Task: estimate the GAM result for a neutral vacant In site (next to 1 Hg and 5 Te) in HgIn<sub>4</sub>Te<sub>3</sub> (P2/c) (32-atom supercell, elemental reference states) (remark: doubtful: it includes the strain energy of another functional's geometry).
Answer: energy of formation -0.42 eV

Q: What does MS-B86bl give for a neutral vacant Y site (site 2 of 2) in AgPd<sub>12</sub>Y<sub>3</sub> (P4/mmm) (32-atom supercell, elemental reference states) (remark: doubtful: it includes the strain energy of another functional's geometry)?
A: The energy of formation is 5.31 eV.

Q: What does SCAN+rVV10 give for neutral interstitial Se in scandium(III) selenide (Sc<sub>2</sub>Se<sub>3</sub>) (C2/c) (in the selenium-rich limit, using a cell of 30 atoms) (remark: doubtful: it includes the strain energy of another functional's geometry)?
A: The energy of formation is 1.25 eV.

Q: What does r2SCAN+D3(BJ)-ATM give for a neutral Se-on-Ga antisite defect in GaIn<sub>3</sub>Se<sub>3</sub>Te (Pmn2<sub>1</sub>) (32-atom supercell, elemental reference states) (remark: doubtful: it includes the strain energy of another functional's geometry)?
A: The energy of formation is 2.00 eV.

Task: estimate the PET-OMat-S (machine-learned potential) result for a neutral vacant Ga site in Al<sub>3</sub>GaSb<sub>4</sub> (Pm) (32-atom supercell, elemental reference states).
Answer: energy of formation 2.37 eV

Q: What does HSE06 give for a neutral vacant La site in CrLa<sub>2</sub>O<sub>6</sub>Zn (R-3) (40-atom supercell, elemental reference states) (remark: doubtful: it includes the strain energy of another functional's geometry)?
A: The energy of formation is 11.55 eV.

Q: What does PBEsol give for a neutral vacant O site (site 1 of 10) in NbO<sub>10</sub>Ta<sub>3</sub> (P1) (28-atom supercell, elemental reference states)?
A: The energy of formation is 6.39 eV.

Q: What does PBEsol give for a neutral vacant Ga site in Ga<sub>2</sub>N<sub>7</sub>Sc<sub>5</sub> (C2/m) (42-atom supercell, elemental reference states)?
A: The energy of formation is 5.08 eV.

Task: estimate the r2SCAN+D4 result for a neutral O vacancy (site 3 of 4) in CuZn2P2O8 (P-1) (26-atom cell, from the pure elements) (remark: doubtful: it includes the strain energy of another functional's geometry).
Answer: energy of formation 4.96 eV

Q: What does optB86b-vdW give for a neutral vacant Y site in BiMg<sub>2</sub>O<sub>6</sub>Y (R3) (40-atom supercell, elemental reference states) (remark: doubtful: it includes the strain energy of another functional's geometry)?
A: The energy of formation is 13.87 eV.

Task: estimate the r2SCAN result for a neutral H interstitial in PdAl6Ge2 (P31m) (27-atom cell, from the pure elements).
Answer: energy of formation 0.36 eV

Task: estimate the LDA result for a neutral Zr vacancy in SnZrCl6 (R-3) (32-atom cell, from the pure elements) (remark: doubtful: it includes the strain energy of another functional's geometry).
Answer: energy of formation 8.79 eV